compound, space group, method, highest polar LO phonon frequency [cm⁻¹]
Tb3SbO7, "Cmcm, no. 63", DFT-r2SCAN, 757
Cd2Mn3O8, "C2/m, no. 12", r²SCAN+U and HSE06, 718
YCuSnS3, "Ama2, no. 40", DFT-r2SCAN, 313
Eu(SCN)2, "C2/c, no. 15", r²SCAN and HSE06, 2107
Sr2CoPN, "P21/m, no. 11", r²SCAN and HSE06, 748
C14H24Cl12MnN8Nb6, "Fm-3m, no. 225", r²SCAN+rVV10 and HSE06, 3172
double perovskite LiSr2ReO6, "I4/m, no. 87", DFT-r2SCAN, 763
ZnGeN2, "I-42d, no. 122", DFT-r2SCAN, 819
Al2Te3, Cc, r²SCAN and r²SCAN+rVV10, 371
SmPO4, P6422, DFT-r2SCAN, 1163
inverse spinel CoGa2O4, "Imma, no. 74", r²SCAN+U and PBEsol+U, 704
Ba2CuScO4, "P4/mmm, no. 123", DFT-r2SCAN, 728
LuNbO4, "P2/c, no. 13", DFT-r2SCAN, 842
GeSiSe3, "C2/m, no. 12", r²SCAN and r²SCAN+rVV10, 496
Ca2ZnFeSi4O12, "C2, no. 5", r²SCAN+U and HSE06, 1130
cubic Na2S, -, DFT-r2SCAN, 296
Ba2CaWO6, "C2/m, no. 12", DFT-r2SCAN, 720
CsAs3O8, C2/c, DFT-r2SCAN, 895
Ba2LuBiO6, "R-3, no. 148", DFT-r2SCAN, 647
Mg3Ga2S6, R3, DFT-r2SCAN, 441
monoclinic As2Se3, "P21/c, no. 14", r²SCAN and r²SCAN+rVV10, 281
PbGa2O4, "Ama2, no. 40", DFT-r2SCAN, 794
Ba5As4, "Cmce, no. 64", r²SCAN and r²SCAN+rVV10, 167
Bi7Ta3O18, P1, DFT-r2SCAN, 910
K2Mn(SO4)2·2H2O, "P-1, no. 2", r²SCAN+U and HSE06, 3626
Li2TeO3, C2/c, r²SCAN and r²SCAN+rVV10, 817
LaAu3Sc4O12, Im-3, DFT-r2SCAN, 651
Mn2Ti3O8, "C2/m, no. 12", r²SCAN+U and HSE06, 758
HgAsP, R3m, r²SCAN and r²SCAN+rVV10, 427
As2TeSe2, C2/m, r²SCAN and r²SCAN+rVV10, 246
MnSbS2Cl, "Pnma, no. 62", r²SCAN+rVV10 and PBEsol+U, 341
SrRuTeO6, "P312, no. 149", r²SCAN and HSE06, 706